Calculated properties

| formula | space group | case | theory | remark | result |
|---|---|---|---|---|---|
| alpha-quartz GeO2 | P3121 | Co on Ge's site, in the growth that favours it most, with chemical potentials relative to the elements of -1.77 eV for Co and -3.08 eV for Ge | r²SCAN with HSE06 band edges | not converged with the cell's size; an unsure finite-size correction; not checked against measurements | formation energy with Fermi level at valence band top (charge +4) -0.83 eV |
| 3R-moly disulfide | R3m | point defect Sc_Mo, dopant-favourable growth limit, (Δμ_Sc, Δμ_Mo) = (-5.54, -2.97) eV with respect to the elements | r²SCAN+rVV10 with HSE06 band edges + a hydrogenic model with r²SCAN's band mass | not checked against measurements | formation energy with Fermi level at valence band top (charge 0) 2.86 eV |
| rhombohedral YOF | R-3m | Fe on Y's site, in the growth that favours it most, with chemical potentials relative to the elements of -2.62 eV for Fe and -8.27 eV for Y | r²SCAN with HSE06 band edges | not checked against measurements | formation energy with Fermi level at valence band top (charge +3) -1.47 eV; formation energy with Fermi level at valence band top (charge +2) -1.04 eV; formation energy with Fermi level at valence band top (charge +1) -0.04 eV; formation energy with Fermi level at valence band top (charge 0) 1.12 eV; formation energy with Fermi level at valence band top (charge -1) 5.07 eV; formation energy with Fermi level at valence band top (charge -2) 10.69 eV |
| ordered GeSe₀.₇₅S₀.₂₅ | P1̄ | point defect Nb_Ge, ordered alloy, 2i site, 1 S + 2 Se nearest neighbours at a mean 2.53 Å, under the growth conditions most favourable to the defect, Δμ_Nb = -2.6 eV, Δμ_Ge = 0 eV | r²SCAN+rVV10 with HSE06 band edges | the defect may not keep this charge in a larger cell; not checked against measurements | formation energy with Fermi level at valence band top (charge +3) 2.06 eV; formation energy with Fermi level at valence band top (charge -3) 6.60 eV |
| rhombohedral diantimony tritelluride | R3̄m | point defect Ba_Sb, dopant-favourable growth limit, (Δμ_Ba, Δμ_Sb) = (-4, 0) eV with respect to the elements | r²SCAN+rVV10 with HSE06 band edges + a hydrogenic model with r²SCAN's band mass | an unsure finite-size correction; not checked against measurements | formation energy with Fermi level at valence band top (charge 0) 1.10 eV |
| C-type Dy2O3 | - | copper-on-dysprosium substitution, on the 8a site with 6 O neighbours at a mean 2.28 Å, with the pure elements as reservoirs | hybrid DFT (HSE06) | the guest's 4f shell is frozen; not checked against measurements | formation energy with Fermi level at valence band top (charge -2) 14.77 eV |
| Zn4SeS3 | P-43m | B on Se's site, an ordered alloy, with the pure elements as reservoirs | hybrid DFT (HSE06) | an unsure finite-size correction; not checked against measurements | formation energy with Fermi level at valence band top (charge +5) 2.60 eV |
| ordered Mg₀.₇₅Cd₀.₂₅Te | P4̄3m | point defect Liᵢ, ordered alloy, under the most favorable growth conditions for the defect, Δμ_Li = -1.25 eV relative to the elemental phase | r²SCAN+rVV10 with HSE06 band edges | a lower state may be missing; not checked against measurements | formation energy with Fermi level at valence band top (charge +1) -1.17 eV; formation energy with Fermi level in mid gap 0.21 eV |
| stibnite Sb2S3 | Pnma | N on S's site, on the 4c site with 3 Sb neighbours at a mean 2.75 Å, in the growth that favours it most, with chemical potentials relative to the elements of -1.03 eV for N and -0.53 eV for S | r²SCAN+rVV10 with HSE06 band edges | a lower state may be missing; an unsure finite-size correction; not checked against measurements | formation energy with Fermi level at valence band top (charge +5) 0.69 eV |
| HfZrO4 | Cmmm | Rh on Hf's site, in the growth that favours it most, with chemical potentials relative to the elements of -0.32 eV for Rh and -8.85 eV for Hf | r²SCAN with HSE06 band edges | an unsure finite-size correction; the host itself is unstable; the chemical potentials are unsure; not checked against measurements | formation energy with Fermi level at valence band top (charge -5) 20.44 eV |
| Si2CN4 | Aea2 | Au on Si's site, with chemical potentials relative to the elements of 0 eV for Au and -2.98 eV for Si | r²SCAN with HSE06 band edges | the host itself is unstable; the chemical potentials are unsure; not converged with the cell's size; an unsure finite-size correction; not checked against measurements | formation energy with Fermi level at valence band top (charge +3) 4.96 eV; formation energy with Fermi level at valence band top (charge -3) 14.89 eV |
| ordered Mg₀.₅Zn₀.₅Se | P4̄m2 | point defect Cuᵢ, ordered alloy, under the most favorable growth conditions for the defect, Δμ_Cu = 0 eV relative to the elemental phase | r²SCAN+rVV10 with HSE06 band edges | a lower state may be missing; not checked against measurements | formation energy with Fermi level at valence band top (charge +1) -0.44 eV; formation energy with Fermi level at valence band top (charge -1) 5.44 eV; formation energy with Fermi level in mid gap 1.03 eV |
| orthorhombic yttrium(III) fluoride | Pnma | point defect Arᵢ, under the most favourable growth conditions for the dopant, Δμ_Ar = 0 eV relative to the elemental phase | r²SCAN with HSE06 band edges | a lower state may be missing; not checked against measurements | formation energy with Fermi level at valence band top (charge 0) 5.16 eV; formation energy with Fermi level at valence band top (charge -1) 14.24 eV; formation energy with Fermi level at valence band top (charge -2) 23.18 eV; formation energy with Fermi level at valence band top (charge -3) 33.04 eV; formation energy with Fermi level at valence band top (charge -4) 42.45 eV; formation energy with Fermi level in mid gap 5.16 eV |
| alpha-diarsenic triselenide | - | point defect Te_Se, occupying the 4e lattice site, which has 2 arsenic nearest neighbours at 2.45 Å on average, grown to best favour this defect, with tellurium and selenium chemical potentials of -0.01 eV and -0.23 eV measured from their elemental values | r²SCAN+rVV10 with HSE06 band edges | the defect may not keep this charge in a larger cell; not checked against measurements | formation energy with Fermi level at valence band top (charge +1) 0.14 eV; formation energy with Fermi level at valence band top (charge -1) 2.17 eV; formation energy with Fermi level at valence band top (charge -2) 4.39 eV |
| Al7BN8 | Cm | Li on Al's site, an ordered alloy, on the 4b site with 4 N neighbours at a mean 1.90 Å, in the growth that favours it most, with chemical potentials relative to the elements of -0.66 eV for Li and -2.23 eV for Al | r²SCAN with HSE06 band edges | a lower state may be missing; the host itself is unstable; the chemical potentials are unsure; an unsure finite-size correction; not checked against measurements | formation energy with Fermi level at valence band top (charge +4) 1.16 eV |
| ferroelectric LiTaO3 | R3c | Pd on Ta's site, with the pure elements as reservoirs | hybrid DFT (HSE06) | an unsure finite-size correction; a hybrid suits this metal reservoir poorly; not checked against measurements | formation energy with Fermi level at valence band top (charge -5) 29.04 eV |
| bixbyite yttrium sesquioxide | - | point defect Au_Y, 24d site, 6 oxygen neighbours, average distance 2.28 Å, growth conditions that minimize the formation energy, with gold at 0 eV and yttrium at -8.04 eV relative to the pure elements | r²SCAN with HSE06 band edges | not checked against measurements | formation energy with Fermi level at valence band top (charge -3) 13.40 eV |
| luzonite-type Ga₀.₇₅Al₀.₂₅As | - | point defect Ca_Al, atomically ordered alloy, growth limit most favourable to defect formation, calcium and aluminum chemical potentials of -2.56 and -1.21 eV, respectively, measured from the elements | r²SCAN with HSE06 band edges + a polaron self-interaction correction | not converged with the cell's size; not checked against measurements | formation energy with Fermi level at valence band top (charge 0) 2.52 eV |
| ordered GeSe₀.₂₅S₀.₇₅ | P1̄ | point defect Ir_Ge, ordered alloy phase, 2i site with 2 S and 1 Se in the first coordination shell, ⟨d⟩ = 2.48 Å, atoms exchanged with pure-element reservoirs | hybrid DFT (HSE06) | a hybrid suits this metal reservoir poorly; not checked against measurements | formation energy with Fermi level at valence band top (charge -3) 3.90 eV |
| CdI2-type hafnium(IV) sulfide | - | point defect Be_Hf, dopant-favourable growth limit, (Δμ_Be, Δμ_Hf) = (-2.32, -5.1) eV with respect to the elements | r²SCAN+rVV10 with HSE06 band edges | not checked against measurements | formation energy with Fermi level at valence band top (charge 0) 2.66 eV; formation energy with Fermi level at valence band top (charge -2) 3.98 eV; formation energy with Fermi level in mid gap 2.13 eV |
| YAl₃N₄ | Cm | point defect Sc_Al, ordered alloy, 2a site coordinated by 4 N at an average distance of 1.95 Å, under the growth conditions most favorable for this defect, Δμ_Sc = -3.33 eV and Δμ_Al = -2.23 eV relative to the elemental phases | r²SCAN with HSE06 band edges | the host itself is unstable; the chemical potentials are unsure; not checked against measurements | formation energy with Fermi level at valence band top (charge 0) 0.15 eV; formation energy with Fermi level at valence band top (charge -1) 4.38 eV; formation energy with Fermi level in mid gap 0.15 eV |
| zinc blende ZnS | - | point defect Ba_Zn, dopant-favourable growth limit, (Δμ_Ba, Δμ_Zn) = (-4.76, -1.85) eV with respect to the elements | r²SCAN with HSE06 band edges | not converged with the cell's size; not checked against measurements | formation energy with Fermi level at valence band top (charge +2) 2.07 eV; formation energy with Fermi level at valence band top (charge +1) 2.14 eV; formation energy with Fermi level at valence band top (charge 0) 2.49 eV; formation energy with Fermi level in mid gap 2.49 eV |
| ordered AlSb₀.₅As₀.₅ | P4̄m2 | point defect Zn_Al, atomically ordered alloy, growth limit most favourable to defect formation, zinc and aluminum chemical potentials of 0 and -0.37 eV, respectively, measured from the elements | r²SCAN+rVV10 with HSE06 band edges | not converged with the cell's size; not checked against measurements | formation energy with Fermi level at valence band top (charge 0) 0.84 eV |
| ordered Ga₀.₅Al₀.₅Sb | P4̄m2 | point defect Sc_Ga, atomically ordered alloy, growth limit most favourable to defect formation, scandium and gallium chemical potentials of -2.27 and -0.41 eV, respectively, measured from the elements | r²SCAN+rVV10 with HSE06 band edges | not checked against measurements | formation energy with Fermi level at valence band top (charge 0) 1.53 eV; formation energy with Fermi level at valence band top (charge -1) 3.02 eV; formation energy with Fermi level in mid gap 1.53 eV |